When orthorhombic SnIn₃Cu₄ (Pmm2, #25) is calculated with MACE-MPA-0 (machine-learned potential), the GH is 17.72 GPa, the isotropic Young's modulus in the Voigt–Reuss–Hill (VRH) scheme is 48.77 GPa, the Poisson's ratio (Voigt–Reuss–Hill average) is 0.376, the vL (polycrystal) is 3.316 km/s, the polycrystalline transverse sound velocity is 1.477 km/s and the ΘD (elastic) is 188.2 K.

We ran MACE-MPA-0+D3(BJ) (machine-learned potential) on rhombohedral Al₂Ga₃PAs₄ (R3m, #160) (+1% uniaxial strain along [0001]) and found that its energy relative to the unstrained structure is 0.879 meV atom⁻¹ and its uniaxial stress (tension positive) is 1.256 GPa.

When monoclinic Cd₄PbSe₅ (C2/m, #12) is calculated with r²SCAN, the hole effective mass (harmonic mean over directions) is 0.409 m₀.

When rhombohedral AlGa₂ScO₆ (R3, #146) is calculated with MACE-MPA-0 (machine-learned potential) (remark: without LO-TO splitting), the maximum zone-center phonon frequency (no LO-TO splitting) is 657 cm^-1.

When rhombohedral gallium phosphide (R-3m, #166) (+1.5% biaxial strain in the (0001) plane, other dimensions held) is calculated with GGA-PBEsol, the nearest-neighbor distance averaged over all atoms is 2.304 Å, the smallest first-neighbour distance of gallium is 2.396 Å and the distance from gallium to the furthest atom in its first coordination sphere is 2.460 Å.

When trigonal SbBN₂ (P3m1, #156) is calculated with rev-vdW-DF2, the formation energy is 0.4 eV atom⁻¹.

We ran r²SCAN on Ga2NAs (P-4m2) (+2.25% shear strain between [100] and [001]) and found that its energy relative to the unstrained structure is 2.026 meV atom⁻¹ and its τ_shear is 1.734 GPa.

We ran AM05 on monoclinic iron(III) tantalate (P2₁/c, #14) (remark: doubtful: it includes the strain energy of another functional's geometry) and found that its formation energy is -2.2 eV atom⁻¹.

We ran GGA-PBE on tetragonal Nb₂SiN (P4/mmm, #123) and found that its formation energy is -0.1 eV atom⁻¹.

When InSr2VO6 (P4/mmm) is calculated with PET-MAD-S 1.6 (machine-learned potential), the bulk modulus B is 151 GPa.

When Pd3Ag3Sn2 (Pmm2) is calculated with GGA-PBE, the cell volume per atom is 18 Å³ per atom.

We ran HSE06@PBE on trigonal Zn₂SSe (P3m1, #156) (-2.4% biaxial strain in the (0001) plane) and found that its calculated smallest valence-to-conduction band gap at the same k-point is 2.604 eV.

We ran GGA-PBE on tetragonal Y₄Sb₂O (I4/mmm, #139) and found that its ρ_calc is 5.956 g/cm³ and its lattice constant a is 4.502 Å.

When W3MoO12 (Pmm2) (-1.2% uniaxial strain along [010]) is calculated with GGA-PBE, the energy relative to the unstrained structure is 1.421 meV atom⁻¹ and the uniaxial stress (tension positive) is -2.543 GPa.

When SnSi3CGe3 (Cm) (+3% biaxial strain in the (001) plane, other dimensions held) is calculated with B3PW91, the calculated smallest valence-to-conduction band gap at the same k-point is 0.934 eV.

When V2S5 (Cmmm) is calculated with GGA-PBE, the cell volume per atom is 22 Å³ per atom.

We ran r2SCAN+rVV10 on MnPb (P213) (remark: not the ground state) and found that its N(E) within ~0.2 eV of EF is 0.516 states/eV per atom, its spin polarisation near the Fermi level is -38.00 % and its maximum spin magnetic moment on a single atom is 4.010 μB.

When trigonal HgCdSeTe (P3m1, #156) (-1.5% uniaxial strain along [0001]) is calculated with Stillinger-Weber (force field), the energy relative to the unstrained structure is 1.355 meV atom⁻¹ and the uniaxial stress (tension positive) is -0.942 GPa.

We ran r²SCAN on ReW3Se4Te4 (P3m1) (remark: doubtful: it includes the strain energy of another functional's geometry) and found that its formation energy is -0.2 eV atom⁻¹.

When trigonal AlSc₂N₃ (P-3m1, #164) (-1.2% uniaxial strain along [0001]) is calculated with GLLB-SC, the hole effective mass (harmonic mean over directions) is 0.414 m₀.

When tetragonal tungsten trioxide (P4/ncc, #130) is calculated with PET-OMAD-S (machine-learned potential), the energy relative to the P-421m phase is 1.72 meV atom⁻¹.

When cubic GeTe (Fm-3m) is calculated with LDA (VWN), the calculated smallest valence-to-conduction band gap at the same k-point is 0.349 eV.

When MoSSe (P-6m2) is calculated with PBE+D3(BJ), the cell volume per atom is 18 Å³ per atom.

When Ga2TeSe (R3m) is calculated with PET-OMat-S+D3(BJ) (machine-learned potential), the cell volume per atom is 27 Å³ per atom.